Computed values

vdW-DF-cx predicts that substitutional nickel on the zinc site (NiZn) (site 4 of 5) in Cu1 Sr2 Zn7 (C222, no. 21) (1 in 21) has a DOS near E$_{F}$ (about ±0.4 eV) of 0.512 states/eV per atom.
DFT-LDA gives D03 Fe3Ga (Fm-3m) a DOS near E$_{F}$ (about ±0.4 eV) of 1.049 states/eV per atom, a spin polarization near the Fermi level of -12.98 % and a largest single-site spin moment (m$_{max}$) of 2.348 μ_B. Experimentally, it has an ordered moment of 2.18 μB (for Fe, 298 K, site D).